## amorphous Ga-Zn oxide (Ga:Zn = 1:5), Zn atom (bonded to 4 O; 3.83 Å from the defect) at an O vacancy holding one H (charge -1; as H on metal; the missing O was bonded to 4 Zn; nearest metals Zn at 1.9 Å, Zn at 2.0 Å, Zn at 2.1 Å, Zn at 2.2 Å and Zn at 3.4 Å)
r2SCAN results
remark: such values missed their lab check; a learned potential made the glass; it may ionize in a larger cell; metals trap two of the electrons, and in HSE06 such forms are almost never as stable as charge +1
⁶⁷Zn NMR quadrupolar coupling parameter C_Q: 11.3 MHz
electric field gradient asymmetry parameter: 0.41

## InGaZnO4 (amorphous, low density, 5.53 g/cm³), Zn atom (bonded to 5 O; 2.93 Å from the defect) at interstitial H (charge +1; as a hydroxyl; nearest metals Zn at 2.4 Å, Ga at 2.7 Å, Zn at 2.8 Å, Ga at 2.8 Å and Zn at 2.9 Å)
LAK on r²SCAN geometries results
remark: such values missed their lab check; a learned potential made the glass
⁶⁷Zn NMR quadrupolar coupling parameter C_Q: -20.4 MHz

## amorphous In-Zn oxide (In:Zn = 1:5), Zn atom (bonded to 4 O; 4.00 Å from the defect) at an O vacancy (charge +2; the missing O was bonded to 4 Zn; nearest metals Zn at 1.9 Å, Zn at 1.9 Å, Zn at 2.1 Å, Zn at 2.3 Å and Zn at 3.4 Å)
r2SCAN results
remark: such values missed their lab check; a learned potential made the glass; includes a lasting rearrangement of the glass
⁶⁷Zn NMR quadrupolar coupling parameter C_Q: 14.0 MHz
electric field gradient asymmetry parameter: 0.82

## amorphous In-Zn mixed oxide with a molar In-to-Zn ratio of 2:1, Zn atom (bonded to 4 O at 1.88 to 1.98 Å), defect-free, quenched sample 8
r2SCAN results
remark: such values missed their lab check; a learned potential made the glass; the sign means little, as η is near 1
⁶⁷Zn NMR quadrupolar coupling parameter C_Q: 15.7 MHz
electric field gradient asymmetry parameter: 0.92